First-principles data

Y₂HgSe₂S₂ [P3̄m1] by r²SCAN+rVV10 => calculated band gap Eg 2.05 eV
Ba₈SnO₆ [Cmcm], (010)-oriented surface by RPBE => adsorption energy of atomic carbon at the GGA-RPBE level 3.92 eV
V₂MnB₂ [P4/mbm], (110)-oriented surface, NSP calculation by r²SCAN => surface energy per unit area 3.95 J m⁻²
Bi₁₂SnO₂₀ [I23] by G₀W₀@r²SCAN (with r²SCAN's spin-orbit coupling added) => calculated Eg^dir (G0W0+SOC) 3.77 eV, lowest direct bandgap relative to the fundamental bandgap (one-shot GW with spin-orbit interaction) 0.33 eV
Nb2O3(SO4)2 [R32] by r²SCAN+rVV10 => magnetic moment 0.00 μ_B/atom
Na₂Zr₇N₁₀ [P2₁/m], (213)-oriented surface by r²SCAN => surface energy per unit area 1.24 J m⁻²
TiRh₃Al₂ [C2/m], (100)-oriented surface, sites: 2 by the study of adsorption in the RPA (on RPBE's orbitals and structures) => RPA energy of CO bound to a single surface atom minus that at its lowest-energy other site -0.13 eV
Ag3SF [P-1] by r²SCAN+rVV10 => E_form -0.57 eV atom⁻¹
InSeCl [P2₁/c], point defect Zn_In by r²SCAN+rVV10, against HSE06's band edges => deepest defect level measured from the nearest band edge 0.90 eV, defect donor level below the conduction band edge 2.01 eV, acceptor level position above Ev 0.90 eV, classical barrier for nonradiative carrier capture 0.61 eV
LiTiO2F [C2/m] by r²SCAN+rVV10 => mass density 3.35 g cm⁻³, decomposition energy ΔEd (compound minus competing phases) 57 meV per atom, cohesion energy 5.88 eV atom⁻¹
Y6Al2N [Fm-3m] by r²SCAN+rVV10 => E_form -0.64 eV atom⁻¹
Ba₆Ga₂TeO₁₂ [C2/m] by r²SCAN+rVV10 => volume per atom 15.5 A^3/atom
CaMgSe2 [R-3m] by r²SCAN => E_form -1.87 eV atom⁻¹
Ba₂₈In₂₄OSe₁₉ [Cm], (001)-oriented surface by r²SCAN (remark: on the Ba2OSe side of (001), next to Ba and O) => r2SCAN E_act for surface dissociation of H₂ (gas-phase initial state) 0.1 eV, r2SCAN E_act for H₂_ads dissociation 0.20 eV, H₂ dissociation TS energy (r2SCAN) 0.10 eV, r2SCAN energy of H₂ fragments coadsorbed on neighboring sites -0.21 eV
ScZr5ZnSb [Immm] by r²SCAN => E_form -0.32 eV atom⁻¹
Hf₃Os₂Hg₂ [I4/mmm], (001)-oriented surface, slab: large by r²SCAN => meta-GGA (r2SCAN) adsorption energy for *H 0.44 eV
LiPb₃SiSe₄Br₃ [P3m1] by HSE06 => E_form -0.81 eV atom⁻¹
Nb₃₁C₃₂ [Pm3̄m] by PBEsol => shear elastic modulus 207 GPa, modulus of elasticity in tension 508 GPa
K2Au3Si4O8 [P6/mmm] by r²SCAN => volume per atom 18.2 A^3/atom
SrRuSn2 [Cmcm], (112) surface by r²SCAN => vacuum work function 3.56 eV
Mn5AlB6 [P21/m] by r²SCAN => E_form -0.36 eV atom⁻¹
Sc₆Ni₁₂Pt₄Si₇ [F4̄3m] by r²SCAN => mass density 8.24 g cm⁻³, decomposition energy ΔEd (compound minus competing phases) 29 meV per atom, cohesion energy 5.51 eV atom⁻¹, Fermi-level density of states 0.60 per eV per atom
AlIr2O6 [P21/c], (011) surface by r²SCAN => surface energy per unit area 1.91 J m⁻²
HfTiO₄ [P2/c] by r²SCAN => shear elastic modulus 67 GPa, modulus of elasticity in tension 177 GPa
CsTbMnS3 [Cmcm] by HSE06 (remark: 4f levels left out) => calculated smallest valence-to-conduction band separation at the same k-point 3.14 eV, calculated band-gap energy (incl. SOC) 3.09 eV
Be₂TaN₃ [Cmc2₁] by a fit to the RPA's screening (on r²SCAN's bands) => screening wave vector 1.45 Å⁻¹
Fe₂TiSi [F4̄3m] by r²SCAN => volume per atom 12.7 A^3/atom
CoCrO₃ [R3c] by HSE06 => calculated smallest valence-to-conduction band separation at the same k-point 2.93 eV
CdNiTi₂O₇ [Cmcm] by r²SCAN => volume per atom 9.9 A^3/atom
CuAl₃PN₅ [P2₁], (001)-oriented surface by r²SCAN => surface energy per unit area 2.12 J m⁻²
CaV₃O₆ [P4₂/nmc] by r²SCAN => volume per atom 10.3 A^3/atom
LaIrO3 [Pnma], (100) surface by r²SCAN => surface energy per unit area 1.49 J m⁻²